Simulation summary

Within r2SCAN, the (011) surface of Ba(N3)Cl [P21/m] (ending in 3 N over Cl, from the bulk band edges) is found to have a valence band maximum below the vacuum level of 6.74 eV.
Within r2SCAN, a dilute Rh solute in AlB2-type ScB$_2$ [P6/mmm] (remark: it replaces Sc) is found to have a solution enthalpy at the solid solubility limit of 0.85 eV and a solute relaxation volume of -6.9 Å³ per solute atom.